Computed values

According to r²SCAN, Ge on C's site at the coherent twin boundary on (111) in SiC (F-43m) (a rotation twin, charge 0) (remark: not checked against measurements) has an E_seg at the site nearest the fault plane, negative for binding of -0.026 eV and a change in fault energy per 1% of sites, estimated for a dilute random solid solution of 0.5 mJ/m². At the RPBE on r2SCAN geometries level, Zr substituting for Rh at the unstable stacking fault for 1/6[11-2] slip on (111) in Rh (#225) (remark: not checked against measurements) shows an E_seg at the site nearest the fault plane, negative for binding of -0.126 eV and a minimum segregation energy among sites near the fault, negative if attractive of -0.135 eV.